Ti₂SnO₆ [P3̄1m], holes in the valence band by r2SCAN + spin-orbit coupling => thermopower at 900 K for a doping level of 1e+18 cm⁻³ 824 μV K⁻¹, thermopower at 900 K for a doping level of 1e+19 cm⁻³ 625 μV K⁻¹, thermopower at 900 K for a doping level of 1e+20 cm⁻³ 428 μV K⁻¹, thermopower at 900 K for a doping level of 1e+21 cm⁻³ 239 μV K⁻¹
Cs₂KVF₆ [R3̄m] by r2SCAN+U => Cs-projected ⟨ω_ph⟩ 61 1/cm, K-projected ⟨ω_ph⟩ 159 1/cm, V-projected ⟨ω_ph⟩ 324 1/cm, F-projected ⟨ω_ph⟩ 239 1/cm